Computed values

Calculations on NbRuTa<sub>2</sub> (110) [Fm-3m] (13.5 Å film) with r²SCAN+SOC yield a density of states within about 0.2 eV of the Fermi level of 0.730 states/eV per atom.